First-principles data

SnGeSe₂Te₂ (space group #1) by revTPSS -> median ħω of optical transitions 3.348 eV
MgPtGa₃(100) (space group #107), 3.8 Å film by WC (remark: doubtful) -> WF 3.75 eV